Task: estimate the r²SCAN with HSE06 band edges result for a Mg_i center in spinel Y2MgS4 in Fd-3m, #227 (in the growth that favours it most) (remark: further charges may be stable).
Answer: formation energy with Fermi level in mid gap -0.96 eV